First-principles data

crystal  symmetry  method  result
Sc8Hf  No. 139  r2SCAN  nearest neighbours (Sc–Sc) 3.16 Å; nearest neighbours (Sc–Hf) 3.21 Å
Fe2Pt5Ge  No. 55  r2SCAN  nearest neighbours (Pt–Ge) 2.56 Å; nearest neighbours (Fe–Pt) 2.66 Å
FeMoN2  No. 194  r2SCAN  nearest neighbours (Mo–N) 2.11 Å; nearest neighbours (Fe–N) 2.18 Å
CaTi2F10  No. 5  r2SCAN  nearest neighbours (Ti–F) 1.77 Å; nearest neighbours (Ca–F) 2.23 Å
Ir2PdZn8  No. 65  r2SCAN  nearest neighbours (Ir–Zn) 2.45 Å; nearest neighbours (Pd–Zn) 2.49 Å; nearest neighbours (Zn–Zn) 2.59 Å
C26H38N6Ni  No. 12  r2SCAN+rVV10  nearest neighbours (H–C) 1.08 Å; nearest neighbours (N–C) 1.17 Å; nearest neighbours (Ni–C) 1.83 Å
NaBiZn2F8  Cmmm  r2SCAN  nearest neighbours (Zn–F) 1.99 Å; nearest neighbours (Bi–F) 2.25 Å; nearest neighbours (Na–F) 2.25 Å
HgGeI2  No. 160  r2SCAN+rVV10  nearest neighbours (Ge–I) 2.99 Å; nearest neighbours (Hg–I) 3.83 Å
Li3GaAs2  No. 72  r2SCAN  nearest neighbours (Ga–As) 2.51 Å; nearest neighbours (Li–As) 2.60 Å
BaAuGa2Si  Imm2  r2SCAN  nearest neighbours (Ga–Si) 2.58 Å; nearest neighbours (Au–Si) 2.60 Å; nearest neighbours (Ba–Ga) 3.43 Å
Sn3W(PO4)6  No. 146  r2SCAN  nearest neighbours (P–O) 1.51 Å; nearest neighbours (W–O) 1.89 Å; nearest neighbours (Sn–O) 2.00 Å
Pd4Cu3Al2  No. 164  r2SCAN  nearest neighbours (Cu–Cu) 2.50 Å; nearest neighbours (Cu–Al) 2.51 Å; nearest neighbours (Pd–Al) 2.55 Å; nearest neighbours (Pd–Cu) 2.56 Å
Ca2Rh3Al  No. 166  r2SCAN  nearest neighbours (Rh–Al) 2.56 Å; nearest neighbours (Ca–Rh) 2.94 Å
Ta3In  No. 123  r2SCAN  nearest neighbours (Ta–Ta) 2.83 Å; nearest neighbours (Ta–In) 2.97 Å
BaLaAuO3  No. 63  r2SCAN  nearest neighbours (Au–O) 2.00 Å; nearest neighbours (La–O) 2.41 Å; nearest neighbours (Ba–O) 2.55 Å
Na2LiGaBr4  No. 74  r2SCAN+rVV10  nearest neighbours (Li–Br) 2.86 Å; nearest neighbours (Na–Br) 2.88 Å; nearest neighbours (Ga–Br) 3.02 Å
LaZn4  Cmcm  r2SCAN  nearest neighbours (Zn–Zn) 2.49 Å; nearest neighbours (La–Zn) 3.25 Å
Zr2Ti2BiSb  No. 107  r2SCAN  nearest neighbours (Ti–Sb) 2.85 Å; nearest neighbours (Ti–Bi) 2.92 Å; nearest neighbours (Zr–Sb) 2.93 Å
Al2AsS4  No. 126  r2SCAN  nearest neighbours (Al–S) 2.26 Å; nearest neighbours (As–S) 2.62 Å
Ca2Cu(Te2O4F2)(TeO3)2  P-1  r2SCAN  nearest neighbours (Te–O) 1.83 Å; nearest neighbours (Cu–O) 1.93 Å; nearest neighbours (Te–F) 2.03 Å; nearest neighbours (Ca–O) 2.29 Å
Mg5Pt4Ag  No. 123  r2SCAN  nearest neighbours (Mg–Pt) 2.70 Å; nearest neighbours (Mg–Ag) 2.92 Å
CsSbO3  No. 148  r2SCAN  nearest neighbours (Sb–O) 2.01 Å; nearest neighbours (Cs–O) 2.78 Å
Np(OH)2Cl  No. 11  r2SCAN+U  nearest neighbours (O–H) 0.97 Å; nearest neighbours (Np–O) 2.42 Å; nearest neighbours (H–Cl) 2.55 Å
Cu2MnBr4  No. 121  r2SCAN+U+rVV10  nearest neighbours (Cu–Br) 2.44 Å; nearest neighbours (Mn–Br) 2.52 Å